Simulation summary

Task: estimate the one-shot HSE06 on r2SCAN+rVV10 orbitals and geometries result for an unsupported (101) nanosheet comprising 6 cationic layers of t-HfO₂ (P42/nmc) (indexed on a 3.6 × 3.6 × 5.2 Å cell, with 2 H2O taken up on each face, doped with 1 Al for Hf and 1 interstitial H per 45 Å² cell, dopants in the second cation layer at the face with the lower vacuum level before doping) (remark: the same calculation in r2SCAN+rVV10 missed its lab check; the doped film is only metastable; the doped film is only metastable with the dopants in the middle).
Answer: E(Al in the given layer) − E(Al at the film center) -0.391 eV per Al